Computed values

DFT-r2SCAN gives CaHfO3 [P4/mbm] a mean net atomic charge of Ca from Bader analysis of 1.63 e, a mean net atomic charge of Hf from Bader analysis of 2.69 e and a mean net atomic charge of O from Bader analysis of -1.44 e.

DFT-r2SCAN predicts that SrY2Ag [P4mm] has a mean net atomic charge of Sr from Bader analysis of 1.13 e and a mean net atomic charge of Ag from Bader analysis of -1.72 e.

DFT-r2SCAN predicts that Y2CoPt3Ge4 [P-4m2] has a mean net atomic charge of Y from Bader analysis of 1.82 e, a mean net atomic charge of Co from Bader analysis of -0.07 e, a mean net atomic charge of Pt from Bader analysis of -1.39 e and a mean net atomic charge of Ge from Bader analysis of 0.15 e.

DFT-r2SCAN gives CaGa4 [C2/m] a mean net atomic charge of Ca from Bader analysis of 1.41 e and a mean net atomic charge of Ga from Bader analysis of -0.35 e.

r2SCAN+U gives Fr2KPuBr6 [Fm-3m] a mean net atomic charge of Fr from Bader analysis of 0.90 e, a mean net atomic charge of K from Bader analysis of 0.83 e, a mean net atomic charge of Pu from Bader analysis of 1.94 e and a mean net atomic charge of Br from Bader analysis of -0.76 e.

DFT-r2SCAN gives RbYSiO4 [P2_1/m] a mean net atomic charge of Rb from Bader analysis of 0.88 e, a mean net atomic charge of Y from Bader analysis of 2.26 e, a mean net atomic charge of Si from Bader analysis of 3.28 e and a mean net atomic charge of O from Bader analysis of -1.60 e.

r2SCAN+rVV10 predicts that ZrC5H5Br3 [P-1] has a mean net atomic charge of Zr from Bader analysis of 2.16 e, a mean net atomic charge of C from Bader analysis of -0.17 e, a mean net atomic charge of H from Bader analysis of 0.11 e and a mean net atomic charge of Br from Bader analysis of -0.61 e.

DFT-r2SCAN predicts that MgTiO3 [P-1] has a mean net atomic charge of Mg from Bader analysis of 1.76 e, a mean net atomic charge of Ti from Bader analysis of 2.27 e and a mean net atomic charge of O from Bader analysis of -1.34 e.

r2SCAN+rVV10 gives C12H16O6 [P-1] a mean net atomic charge of C from Bader analysis of 0.51 e, a mean net atomic charge of H from Bader analysis of 0.06 e and a mean net atomic charge of O from Bader analysis of -1.18 e.

DFT-r2SCAN gives SrAl2As2O7 [R32] a mean net atomic charge of Sr from Bader analysis of 1.72 e, a mean net atomic charge of Al from Bader analysis of 2.56 e, a mean net atomic charge of As from Bader analysis of 1.77 e and a mean net atomic charge of O from Bader analysis of -1.49 e.

r2SCAN+rVV10 predicts that C20H30Cl2O2P2Pt [P-1] has a mean net atomic charge of Pt from Bader analysis of 0.22 e, a mean net atomic charge of H from Bader analysis of 0.08 e, a mean net atomic charge of C from Bader analysis of -0.14 e, a mean net atomic charge of P from Bader analysis of 2.06 e, a mean net atomic charge of O from Bader analysis of -1.41 e and a mean net atomic charge of Cl from Bader analysis of -0.52 e.

r2SCAN+rVV10 predicts that K2CoSe2 [Ibam] has a mean net atomic charge of K from Bader analysis of 0.80 e, a mean net atomic charge of Co from Bader analysis of 0.71 e and a mean net atomic charge of Se from Bader analysis of -1.15 e.

DFT-r2SCAN predicts that Sc8As3Se4 [C2/m] has a mean net atomic charge of Sc from Bader analysis of 1.50 e, a mean net atomic charge of As from Bader analysis of -1.92 e and a mean net atomic charge of Se from Bader analysis of -1.56 e.

DFT-r2SCAN predicts that Cs3BO3 [Pbam] has a mean net atomic charge of Cs from Bader analysis of 0.82 e, a mean net atomic charge of B from Bader analysis of 2.36 e and a mean net atomic charge of O from Bader analysis of -1.61 e.

r2SCAN+rVV10 gives Ba2ZnCl6 [P21/c] a mean net atomic charge of Ba from Bader analysis of 1.62 e, a mean net atomic charge of Zn from Bader analysis of 1.21 e and a mean net atomic charge of Cl from Bader analysis of -0.74 e.

r2SCAN+rVV10 gives NaSn(HPO4)F [Pnma] a mean net atomic charge of Na from Bader analysis of 0.90 e, a mean net atomic charge of Sn from Bader analysis of 1.50 e, a mean net atomic charge of H from Bader analysis of 0.66 e, a mean net atomic charge of P from Bader analysis of 3.87 e, a mean net atomic charge of O from Bader analysis of -1.53 e and a mean net atomic charge of F from Bader analysis of -0.81 e.

DFT-r2SCAN predicts that FeNi2Zn [Cmmm] has a mean net atomic charge of Fe from Bader analysis of 0.38 e, a mean net atomic charge of Ni from Bader analysis of -0.31 e and a mean net atomic charge of Zn from Bader analysis of 0.24 e.

r2SCAN+rVV10 predicts that Rb2MnNp2Te6 [C2/m] has a mean net atomic charge of Rb from Bader analysis of 0.79 e, a mean net atomic charge of Mn from Bader analysis of 1.03 e, a mean net atomic charge of Np from Bader analysis of 1.66 e and a mean net atomic charge of Te from Bader analysis of -0.99 e.

r2SCAN+rVV10 predicts that C24H18Cl2N2PdS2 [P-1] has a mean net atomic charge of N from Bader analysis of -1.33 e, a mean net atomic charge of H from Bader analysis of 0.11 e, a mean net atomic charge of Pd from Bader analysis of 0.47 e, a mean net atomic charge of C from Bader analysis of 0.04 e, a mean net atomic charge of S from Bader analysis of 0.22 e and a mean net atomic charge of Cl from Bader analysis of -0.58 e.

r2SCAN+rVV10 gives Rb2CuP [Cmcm] a mean net atomic charge of Rb from Bader analysis of 0.72 e, a mean net atomic charge of Cu from Bader analysis of -0.10 e and a mean net atomic charge of P from Bader analysis of -1.34 e.

DFT-r2SCAN predicts that Ba4Nb25O40 [P2/m] has a mean net atomic charge of Ba from Bader analysis of 1.63 e, a mean net atomic charge of Nb from Bader analysis of 1.78 e and a mean net atomic charge of O from Bader analysis of -1.28 e.

r2SCAN+rVV10 gives SnTeS4 [P2/m] a mean net atomic charge of Sn from Bader analysis of 1.67 e, a mean net atomic charge of Te from Bader analysis of 1.25 e and a mean net atomic charge of S from Bader analysis of -0.73 e.

DFT-r2SCAN predicts that BaLaAu2 [P4/mmm] has a mean net atomic charge of Ba from Bader analysis of 1.20 e, a mean net atomic charge of La from Bader analysis of 1.52 e and a mean net atomic charge of Au from Bader analysis of -1.36 e.

DFT-r2SCAN gives Y2CoPt3Ga4 [P-4m2] a mean net atomic charge of Y from Bader analysis of 1.84 e, a mean net atomic charge of Co from Bader analysis of -0.19 e, a mean net atomic charge of Pt from Bader analysis of -1.59 e and a mean net atomic charge of Ga from Bader analysis of 0.32 e.